Simulation summary

At the MACE-MPA-0 (machine-learned potential) level, the (101) face of MoPt [P4/mmm, #123] (d_slab = 11.3 Å) shows a surface energy σ of 1.94 J/m^2.
According to r2SCAN+rVV10, the (001) face of Ca₄Mg [I4/m, #87] (d_slab = 10.0 Å) has a surface energy σ of 0.64 J/m^2.
According to HISS, the (100) face of Sr₂PtZn [P2₁/m, #11] (d_slab = 11.5 Å) (remark: doubtful: it includes the strain energy of another functional's geometry) has a surface energy σ of 0.50 J/m^2.
At the HSE12s level, the (100) face of Pb₂CdSSe₂ [Imm2, #44] (d_slab = 10.3 Å) (remark: doubtful: it includes the strain energy of another functional's geometry) shows a surface energy σ of 0.53 J/m^2.
At the MACE-MPA-0 (machine-learned potential) level, the (11-20) face of Mg₂NiO₃ [P-3m1, #164] (d_slab = 8.9 Å) shows a surface energy σ of 1.97 J/m^2.
At the PET-OMat-S (machine-learned potential) level, the (101) surface of VWSn [I4/mmm] (12.5 Å film) shows a surface energy σ of 1.90 J/m^2.
According to DFT (PBEsol), the (100) face of Cs₃TaO₄ [I-42m, #121] (d_slab = 9.2 Å) has a surface energy σ of 0.33 J/m^2.
According to r2SCAN+rVV10, the (001) surface of CoNi [Pnma] (9.9 Å film) (remark: doubtful: it includes the strain energy of another functional's geometry) has a surface energy σ of 3.07 J/m^2.
According to r2SCAN+D3(BJ)-ATM, the (100) face of Rb₂VCl₃F [Immm, #71] (d_slab = 8.4 Å) (remark: not the ground state) has a surface energy σ of 0.41 J/m^2.
According to DFT (PBEsol), the (110) face of Sr₄Mg₃Zn₂ [C2/m, #12] (d_slab = 17.0 Å) has a surface energy σ of 0.68 J/m^2.
At the DFT (r2SCAN) level, the (10-10) face of PdCu₃ [P6₃/mmc, #194] (d_slab = 9.0 Å) shows a surface energy σ of 1.60 J/m^2.
At the vdW-DF-C09 level, the (0001) face of TiZn₃ [P6₃/mmc, #194] (d_slab = 4.3 Å) shows a surface energy σ of 1.94 J/m^2.
According to MS-PBEl, the (010) face of RuCoCu₂Al₅ [Imm2, #44] (d_slab = 18.5 Å) (remark: doubtful: it includes the strain energy of another functional's geometry) has a surface energy σ of 1.31 J/m^2.
According to N12, the (110) face of NbWMo [I4mm, #107] (d_slab = 11.2 Å) (remark: doubtful: it includes the strain energy of another functional's geometry) has a surface energy σ of 3.11 J/m^2.
According to HSEsol, the (100) face of La₈Al₂Ge [C2/m, #12] (d_slab = 8.8 Å) (remark: doubtful: it includes the strain energy of another functional's geometry) has a surface energy σ of 1.03 J/m^2.
According to hybrid DFT (HSE06), the (11-20) face of HgSbAs [R3m, #160] (d_slab = 5.8 Å) (remark: doubtful: it includes the strain energy of another functional's geometry) has a surface energy σ of 0.21 J/m^2.
At the DFT (r2SCAN) level, the (110) surface of Cs2RbFeF6 [Fm-3m] (6.5 Å film) shows a surface energy σ of 0.31 J/m^2.
At the hybrid DFT (HSE06) level, the (10-10) face of Mg₂RuGa [P6₃/mmc, #194] (d_slab = 14.9 Å) (remark: doubtful: it includes the strain energy of another functional's geometry) shows a surface energy σ of 1.54 J/m^2.
At the hybrid DFT (HSE06) level, the (11-20) surface of Ca2BiS [R-3m] (4.0 Å film) (remark: doubtful: it includes the strain energy of another functional's geometry) shows a surface energy σ of 0.60 J/m^2.
According to PET-OMat-S (machine-learned potential), the (11-20) surface of Mn2SnF6 [P-31m] (8.3 Å film) has a surface energy σ of 0.33 J/m^2.
Experimentally, Ta (Im-3m) has a mean surface energy of 2.5 J/m² (at the melting point). At the hybrid DFT (HSE06) level, the (311) surface of Ta [Im-3m] (3.5 Å film) (remark: doubtful: it includes the strain energy of another functional's geometry) shows a surface energy σ of 2.88 J/m^2.
At the hybrid DFT (HSE06) level, the (001) face of Sc₂Te₃ [Fddd, #70] (d_slab = 6.1 Å) shows a surface energy σ of 0.38 J/m^2.
According to optB88-vdW, the (110) face of NaPbIrH₆ [F-43m, #216] (d_slab = 10.4 Å) (remark: doubtful: it includes the strain energy of another functional's geometry) has a surface energy σ of 0.38 J/m^2.
According to WC, the (110) face of Sr₂SnO₄ [Cmce, #64] (d_slab = 10.4 Å) has a surface energy σ of 1.29 J/m^2.